Calculated properties

crystal	system	theory	remark	result
freestanding Hf$_{0.5}$Zr$_{0.5}$O$_{2}$ membrane with (100) faces and 6 cation layers, derived from the polar oIII polymorph (Pca2_1)	polar axis c, Hf and Zr in alternate planes, 1×2 cell, bare, doped with 1 Y for Hf and 1 interstitial H per 51 Å² cell, dopants in the outermost cation layer at the face with the lower vacuum level before doping	r²SCAN+rVV10	not checked against measurements; the doped film is only metastable; the k-mesh can miss a band edge	I$_{P}$ at the higher-vacuum-level face (pre-doping) 7.59 eV; ionisation potential at the surface with the lower vacuum level before doping 6.15 eV; EA of the face with the higher vacuum level before doping 3.54 eV; electron affinity at the face with the lower pre-doping vacuum level 2.10 eV; calculated bandgap (counting any surface states) 4.05 eV
a free-standing (010) film of 12 cation layers cut from θ (C2/m) Al2O3	indexed on a 11.8 × 2.9 × 5.6 Å cell, bare	r²SCAN+rVV10	the same calculation in HSE06 missed its lab check; the k-mesh can miss a band edge	depth of the bulk valence band maximum below the average of the two surface vacuum levels 8.49 eV
slab model of the tetragonal Hf$_{0.5}$Zr$_{0.5}$O$_{2}$ (001) surface (P42/nmc, free-standing, 6 cation layers)	indexed on a 3.6 × 3.6 × 5.2 Å cell, Hf and Zr in alternate planes, with 4 H2O taken up on each face per 26 Å² cell	HSE06 on r²SCAN+rVV10 geometries	this method missed its lab check; it may have no barrier to the lower form; some molecules are loosely bound and turn easily; sensitive to the arrangement of H; only metastable; the k-mesh can miss a band edge	ionisation energy from the bulk band edge (face with the higher vacuum level) 8.32 eV; bulk-based ionization potential (IP) of the surface with lower E$_{vac}$ 8.24 eV
unsupported 4-cation-layer slab model of the rutile (P42/mnm) GeO$_{2}$ (110) surface	2×1 cell, with 2 HF taken up on each face per 36 Å² cell	r²SCAN+rVV10	the same calculation in HSE06 missed its lab check; sensitive to the arrangement of H; the k-mesh can miss a band edge	depth of the bulk valence band maximum below the average of the two surface vacuum levels 8.15 eV